First-principles data

* a-In–Ga–Zn–O with cation ratio In:Ga:Zn = 1:1:2, O atom (bonded to 1 In, 1 Ga and 1 Zn; 3.80 Å from the defect) at interstitial H (charge +1; as a hydroxyl; nearest metals Zn at 2.4 Å, In at 2.6 Å, In at 2.7 Å, Zn at 2.9 Å and Zn at 3.0 Å): r2SCAN meta-GGA (remark: not checked against measurements; a learned potential made the glass; without the cell's charged background, about 0.2 eV higher per unit of positive charge; with the core hole its sign may differ) ΔEB(O 1s, initial state) with respect to the pristine-film O average -0.02 eV, O 1s binding energy shift without final-state effects, relative to the same atom in the absence of the defect 0.08 eV